Simulation summary

According to r2SCAN+rVV10 shifted to the HSE06 gap, U2Tl3KS6 (C2/m) has a refractive index at 589 nm at 10° to the c axis of 2.57, a refractive index n along [010] at λ = 589 nm of 2.69 and an index of refraction at 589 nm along a principal axis tilted 25° from a of 2.71.